Simulation summary

When N at the Σ5 (310)[001] symmetric tilt grain boundary in fcc Cu (one solute atom per 0.81 nm²) is calculated with PBEsol (remark: the same calculation in r2SCAN missed its lab check), the lowest segregation energy, referenced to an interstitial site in bulk Cu (negative values favour segregation) is -0.88 eV.